Ti2InN (P63/mmc)
functional: r²SCAN+D3(BJ)
density of states within about 0.4 eV of the Fermi energy: 0.493 states/eV per atom

trigonal CaTlSbCl6 (P312), (11-20) slab, t_film = 14.0 Å
functional: r2SCAN
theoretical band gap: 3.3 eV

Hg2Zn2S3Te (P3m1), (11-20) surface, 8.1 Å film
functional: PBEsol
surface energy: 0.1 J m⁻²

tetragonal NiCu2Al (P4/mmm), Al-site Hg (HgAl), 1 in every 8 substituted
functional: r2SCAN
a-axis length: 3.558 Å
c: 3.744 Å
doped-site bond distance d_avg, averaged over the 12 nearest neighbours: 2.635 Å
volume change per atom: 2.000 %

rhombohedral Cd6S4SeTe (R3), Cd-site Al (AlCd) (next to 3 S and 1 Se), 1 in every 12 substituted
functional: r2SCAN
theoretical largest E_g near the Fermi energy: 1.039 eV
theoretical ε(lowest unoccupied) − ε(highest occupied): 0.000 eV

SnMoSe4, atomically thin sheet
functional: HISS
workfunction: 5.9 eV

trigonal TiNb3C2P2 (P3m1), (11-20) slab, t_film = 4.9 Å
functional: LDA
density of states within about 0.2 eV of the Fermi energy: 0.515 states/eV per atom

orthorhombic K2TlCl3 (Immm)
functional: r²SCAN+D3(BJ)-ATM
remark: doubtful
CBM effective mass: 1.08 mₑ